Computed values

crystal & symmetry & case & method & result \\
\hline
Ba5GaSi2 & Fmmm & K substituting for Ba (13-fold site), 1 in 20 & PBEsol & energy of substitution 0.86 eV \\
MnCo4Pd & P2/m & (110) surface, 6.6 Å film & PBEsol & electronic density of states near the Fermi level (within about 0.2 eV) 1.029 states/eV per atom; electron spin polarization in an energy window around E$_{F}$ -66.36 %; highest spin magnetic moment among all atomic sites 3.716 μ_B \\